Computed values

oxygen interstitial defect in a-In-Ga-O, In/Ga = 1/1, charge 0, as a peroxide ion, with O bonded to Ga at 1.91 Å, In at 2.38 Å, and O bonded to In at 2.12 Å, In at 2.13 Å / r2SCAN (remark: a learned potential made the glass) / internuclear separation of the bonded O–O pair: 1.448 Å / largest harmonic vibrational wavenumber with only the defect atoms free to move: 934 cm-1 / average net Bader charge on that O: -0.70 e
an interstitial O2 molecule in amorphous In-Ga-Zn oxide (In:Ga:Zn = 3:1:1), charge -2, as a peroxide ion, with O bonded to In at 2.22 Å, and O bonded to Ga at 1.95 Å, In at 2.20 Å, In at 2.25 Å / r2SCAN (remark: a learned potential made the glass) / internuclear separation of the bonded O–O pair: 1.485 Å / largest harmonic vibrational wavenumber with only the defect atoms free to move: 832 cm-1 / average net Bader charge on that O: -0.70 e
self-trapped holes (a peroxide at charge +2) in amorphous InGaZnO4 of low density (5.53 g/cm³), charge +2, as a peroxide ion, with O bonded to Zn at 1.94 Å, Ga at 1.94 Å, and O bonded to Ga at 1.87 Å / r2SCAN (remark: a learned potential made the glass) / internuclear separation of the bonded O–O pair: 1.489 Å / largest harmonic vibrational wavenumber with only the defect atoms free to move: 875 cm-1 / average net Bader charge on that O: -0.69 e